Simulation summary

Within B2GP-PLYP-D3(BJ)//ωB97X-D3(BJ), dissociative electron attachment to gas-phase SiCl2(OH) producing SiCl2⁻ and OH (remark: not checked against measurements) is found to have a minimum energy thermochemically required for the reaction at 0 K of 2.41 eV.
Ta((CH3)3CN) adsorbed on Si-terminated TaSi2(10-12) was studied in rev-vdW-DF2, where its Ta–N bond length in the adsorbate equals 2.13 Å and its C–N bond length in the adsorbate equals 1.51 Å.
An O atom (bonded to 4 In; 3.62 Å from the defect) at interstitial H (charge -1; as a hydroxyl; nearest metals In at 2.7 Å, In at 2.9 Å, In at 2.9 Å, In at 3.0 Å and In at 3.2 Å) in glassy In2O3 was studied in r2SCAN meta-GGA (remark: not checked against measurements; a learned potential made the glass; the structure isn't a minimum in HSE06; it may ionize in a larger cell; metals trap two of the electrons, and in HSE06 such forms are almost never as stable as charge +1; includes a lasting rearrangement of the glass; without the cell's charged background, about 0.2 eV higher per unit of positive charge; with the core hole its sign may differ), where its O 1s XPS binding energy shift (initial-state approximation) referenced to the mean of all O sites in the defect-free film equals -0.23 eV and its O 1s BE shift (initial state only, same atom, defective minus pristine) equals -0.15 eV.
gaseous GaCl2(NH2)⁻ (doublet, anion of: amidodichlorogallium) was studied in ωB97X-D3(BJ), where its q_Hirshfeld(Ga) equals 0.15 e, its Hirshfeld (stockholder) charge of each Cl atom equals -0.41 e, its Hirshfeld charge of the amido ligand equals -0.32 e, its Hirshfeld spin on Ga equals 0.71, its Hirshfeld ρs per Cl atom equals 0.10 and its Hirshfeld-integrated spin density on the amide (NH2) ligand equals 0.09.